According to HSE06, the nitrogen-fluorine pair (N_{O}–F_{i}) in low quartz (SiO2) (charge -1, spin 1/2, about C1 symmetry, nucleus: F with 1 Si at 1.72 Å, part of the defect, 2.22 Å from the atom with the most spin) (remark: in a test radical the isotropic part was over 25% off the all-electron value) has a ¹⁹F hyperfine A-tensor eigenvalue with the smallest absolute value of 49.2 MHz, a ¹⁹F principal hyperfine coupling constant (intermediate in magnitude) of 49.6 MHz, a largest-magnitude ¹⁹F HFC tensor principal component of 532 MHz and a core-polarization contribution to the isotropic ¹⁹F hyperfine constant of -110 MHz.
According to HSE06, the fluorine-vacancy pair (F_{C}–Vac_{Si}) in 4H-SiC in P63mc (4H polytype, charge -2, spin 1/2, on the hexagonal site of Si and the quasi-cubic site of C, about C1 symmetry, nucleus: F with 1 Si at 1.63 Å, part of the defect, 2.75 Å from the atom with the most spin) (remark: in a test radical the isotropic part was over 25% off the all-electron value) has a ¹⁹F hyperfine A-tensor eigenvalue with the smallest absolute value of 21.1 MHz, a ¹⁹F principal hyperfine coupling constant (intermediate in magnitude) of 24.6 MHz, a largest-magnitude ¹⁹F HFC tensor principal component of 61.8 MHz and a core-polarization contribution to the isotropic ¹⁹F hyperfine constant of -7.80 MHz.